First-principles data

We ran HSE06-D3(BJ) on r2SCAN+rVV10 geometries on a bilayer of GaSe-type GaInTe2 (Te-Ga-In-Te from the bottom) on GaSe-type GaInTe2 (Te-In-Ga-Te from the bottom) in AbbA AccA stacking (sites lettered from the bottom, anions in capitals) (remark: not checked against measurements; sensitive to the layer spacing, which this method didn't relax) and found that its energy referenced to the AbbA BaaB stacking configuration is 154.83 meV per unit cell.